Calculations on the fourth intermediate in the aqueous cleavage of the Si-Si bond of SiF3-Si(OH)3 (a cluster model of silicon) by F⁻ (3 further explicit waters, etchant at 1 mol/L, associative path; at this point: with the bond broken and a new group on the center) with ωB97M-V/SMD//B3LYP-D4 yield an intrinsic atomic orbital charge on the central Si of 2.00 e and an intrinsic atomic orbital charge on the leaving Si of 0.81 e.